Simulation summary

At the PBEsol level, the (11-20) surface of ZrMoN2 (space group P-6m2) (5.9 Å film) shows a work function Φ of 3.78 eV.

According to optB88-vdW, ordered Ta₀.₅Nb₀.₅As₀.₅P₀.₅(1 0 0) surface (space group Imm2, No. 44) (5.0 Å thick layer) has a work function Φ of 4.92 eV.

At the PW91 level, ordered W₀.₅Mo₀.₅Ge₀.₅Si₁.₅(1 1 0) surface (space group P4mm, No. 99) (9.1 Å thick layer) shows a work function Φ of 4.20 eV.

According to PBEsol, a (1 1 0)-oriented surface of cobalt nickel tin silicide (CoNiSnSi) (space group P4mm, No. 99) (4.5 Å thick layer) has a work function Φ of 4.59 eV.

According to PBEsol, a (1 0 0)-oriented surface of palladium nickel indium antimonide (PdNiInSb) (space group Pmn2₁, No. 31) (5.5 Å thick layer) has a work function Φ of 4.27 eV.

At the PBE+D3(BJ) level, a two-dimensional structure of VOCl (space group Pmmn, No. 59) (1 layer thick) shows a work function Φ of 5.17 eV.

According to SCAN, a (1 1 1)-oriented surface of atokite (Pd₃Sn) (6.9 Å thick layer) has a work function Φ of 4.79 eV.

According to PBE, a (110)-oriented film of hafnium vanadium oxide (HfVO₄) (t_film ≈ 7 Å, surface ∥ parent {100}_tet, Se replacing the outermost O) has a work function Φ of 5.45 eV.

According to r2SCAN, intermetallic FeCo₅(11-20) surface (space group P-6m2, No. 187) (4.9 Å thick layer) has a work function Φ of 4.50 eV.

According to r2SCAN, Ti₃CN₂(1 0 0) surface (space group C2/m, No. 12) (4.5 Å thick layer) has a work function Φ of 3.78 eV.

At the PBE+D3(BJ) level, a two-dimensional structure of Janus PtSSe (space group P3m1, No. 156) (layer count 3) (remark: doubtful) shows a work function Φ of 5.58 eV.

According to RPBE, a (100) film of ZrTiSi2 (about 7 Å thick (on the ordered crystal's own axes), with Hf for the outermost Ti) has a work function Φ of 3.42 eV.